DFT results

[DFT-r2SCAN] La₃SbO₇ in Cmcm, #63: magnetic moment per atom = 0.00 Bohr magnetons per atom
[DFT-r2SCAN] SbB₃O₆ in R3, #146: magnetic moment per atom = 0.00 Bohr magnetons per atom
[DFT-r2SCAN] Sm₂Te₃ (samarium sesquitelluride) in Pnma, #62 (remark: 4f moments left out): magnetic moment per atom = 0.00 Bohr magnetons per atom
[DFT-r2SCAN] Li₃₁Zr₁₆N₃₁ in Cm, #8: magnetic moment per atom = 0.00 Bohr magnetons per atom
[DFT-r2SCAN] Li₂SiSe₂S in Cmc2₁, #36: magnetic moment per atom = 0.00 Bohr magnetons per atom
[DFT-HSE06] CaCu₂SnS₄ in P3₁21, #152: magnetic moment per atom = 0.00 Bohr magnetons per atom
[r²SCAN+U] Cs₆InGaNb₈W₈O₄₈ in P1, #1: magnetic moment per atom = 0.00 Bohr magnetons per atom
[DFT-r2SCAN] Ga(OH)₂Cl in P2₁/c, #14: magnetic moment per atom = 0.00 Bohr magnetons per atom
[DFT-r2SCAN] Y₅N₃Te₃ in Cmcm, #63: magnetic moment per atom = 0.00 Bohr magnetons per atom
[DFT-r2SCAN] TcSi₁₅N₃₂ in R3̄, #148: magnetic moment per atom = 0.00 Bohr magnetons per atom
[DFT-r2SCAN] ScHfRe3Al in R3m: magnetic moment per atom = 0.00 Bohr magnetons per atom
[r²SCAN+rVV10] Na₁₇CaMg₁₈IrBi₁₇ in P4mm, #99 (remark: the magnetic order is undecided): magnetic moment per atom = 0.02 Bohr magnetons per atom
[DFT-r2SCAN] LiVO₂(OH)₂ in P2₁, #4: magnetic moment per atom = 0.00 Bohr magnetons per atom
[r²SCAN+rVV10] Mg2ZnO3 in Pnma: magnetic moment per atom = 0.00 Bohr magnetons per atom
[DFT-r2SCAN] Cu₃Mg₂TaO₆ in C2/m, #12: magnetic moment per atom = 0.00 Bohr magnetons per atom
[DFT-HSE06] Ir5PtIn3SnS4 in P2: magnetic moment per atom = 0.00 Bohr magnetons per atom
[DFT-r2SCAN] Dy₂O₂(O₂) in C2/m, #12 (remark: 4f moments left out): magnetic moment per atom = 0.00 Bohr magnetons per atom
[DFT-r2SCAN] GaAlGeO₅ in P2₁/c, #14: magnetic moment per atom = 0.00 Bohr magnetons per atom
[r²SCAN+rVV10] Ca₃SiBr₂ in I4/mmm, #139: magnetic moment per atom = 0.00 Bohr magnetons per atom
[DFT-PBEsol] Ti₂WNi in Fm3̄m, #225: magnetic moment per atom = 0.00 Bohr magnetons per atom
[DFT-r2SCAN] Na₁₁Sb₃S₁₆ in P1, #1: magnetic moment per atom = 0.00 Bohr magnetons per atom
[DFT-r2SCAN] Sr₁₃La₂Cu₂Pd₂Ti₆O₃₅ in Cm, #8: magnetic moment per atom = 0.00 Bohr magnetons per atom
[DFT-r2SCAN] Ni₂SnSb in P6̄m2, #187: magnetic moment per atom = 0.00 Bohr magnetons per atom
[DFT-r2SCAN] Ba₃Sr₃Be₂O₈ in P6̄, #174: magnetic moment per atom = 0.00 Bohr magnetons per atom